Q: What does PBEsol give for La3AlGa3 (Imm2)?
A: The E_form is -0.6 eV atom⁻¹.

Task: estimate the HSE06 result for In2AlPSb2 (Pm).
Answer: photon energy at which the absorption coefficient reaches 10 μm⁻¹ 2.067 eV, R at 589 nm 37.58 %, n(589 nm) 4.097, Im(ñ) at 589 nm 0.524, n(193 nm) 0.969 and Im(ñ) at 193 nm 2.397

Task: estimate the LDA result for the (100) facet of Cs2Rb2OAt2 (I4/mmm) (t_film = 8.5 Å) (remark: doubtful: it includes the strain energy of another functional's geometry).
Answer: surface formation energy 0.2 J/m²

Q: What does rVV10 give for a film, in (0001) orientation, of Co2Se3 (approx. thickness 10 Å, Fe instead of the outermost Co) (remark: doubtful: a label or description may not fit the structure that was computed)?
A: The largest on-site spin moment is 1.031 Bohr magnetons.